Simulation summary

With PBE+D3(BJ), we obtain for Si₂CGe (112̄0) (P3m1, no. 156) (6.9 Å slab) an electron affinity of 4.39 eV.
Calculations on the (11-20) surface of LiGaSe2 (R3m) (4.1 Å film) with GGA-PBE yield an electron affinity of 3.68 eV.
Calculations on Li₃AgCl₃Br (100) (I4mm, no. 107) (5.2 Å slab) with GGA-PBE yield an electron affinity of 3.12 eV.
Calculations on GaAl₂Sb₃ (010) (Cm, no. 8) (13.0 Å slab) with GGA-PBEsol yield an electron affinity of 4.21 eV.
With PBE+D3(BJ), we obtain for an atomically thin sheet of HfSeS (P3m1, no. 156) (number of layers: 4) (remark: doubtful) an electron affinity of 5.05 eV.
Calculations on the (010) surface of SnGeSeTe (R3m) (8.4 Å film) with r²SCAN yield an electron affinity of 4.01 eV.
Calculations on the (001) surface of rock-salt NaF (Fm-3m) (4.5 Å film) with GGA-PBE yield an electron affinity of 1.10 eV.
With r²SCAN, we obtain for rock-salt AgCl (001) (22.2 Å slab) an electron affinity of 4.16 eV. As measured, AgCl (Fm-3m) has an electron affinity of 3 eV.